- K3Lu(AsO4)2 (P-3m1): r2SCAN, of the electrons alone, at long wavelengths refractive index 1.684, birefringence 0.004
- OsMnGdH6 (F-43m): r²SCAN density 8.15 g/cm³, energy above competing phases 41 meV/atom, cohesive energy 3.61 eV/atom, states at Fermi level 0.24 per eV per atom
- BeNaBO3 (P63/m): r²SCAN volume 10.1 Å³ per atom
- ZnLiBO3 (P-1): r²SCAN electronic permittivity 2.98
- NbSiTe (P4/nmm): r2SCAN, from the optical spectrum plasma energy of the free electrons 3.54 eV
- RbCo2P2 (I4/mmm): r²SCAN resistivity at 300 K of a square wire 8 nm wide in r2SCAN 23.2 μΩ cm
- ruthenium monocarbide (F-43m): r²SCAN density 8.08 g/cm³, energy above competing phases 366 meV/atom, cohesive energy 6.58 eV/atom
- NaSn2SbS4 (Cm): r²SCAN density 4.17 g/cm³, energy above competing phases 34 meV/atom, cohesive energy 3.36 eV/atom
- Al2SiCN2 (Imm2): r²SCAN mean electron mass 0.34 electron masses
- Ge2Se3Cl2 (Imm2): r2SCAN+D4 energy of formation -0.59 eV per atom
- LaLiO2 (P4/nmm): r2SCAN+rVV10 (remark: without LO-TO splitting) top optical phonon 617 cm⁻¹
- SnSr2SeS3 (Ama2): G0W0 from r2SCAN, before the exciton calculated band gap by G0W0, before the exciton 3.99 eV